{"formula": "Ca2O10Si2SnTi", "sg": "P-1, no. 2", "case": "CB electrons", "xc": "HSE06 + SOC", "Seebeck coefficient at 600 K (doping 1e+18 per cm³) [μV/K]": -778, "Seebeck coefficient at 600 K (doping 1e+19 per cm³) [μV/K]": -579, "Seebeck coefficient at 600 K (doping 1e+20 per cm³) [μV/K]": -380, "Seebeck coefficient at 600 K (doping 1e+21 per cm³) [μV/K]": -175}
{"formula": "Ba5SrS6", "sg": "C2/m", "xc": "r2SCAN+rVV10", "rms displacement along one axis at 0 K (Ba) [Å]": 0.039, "rms displacement along one axis at 0 K (Sr) [Å]": 0.044, "rms displacement along one axis at 0 K (S) [Å]": 0.056}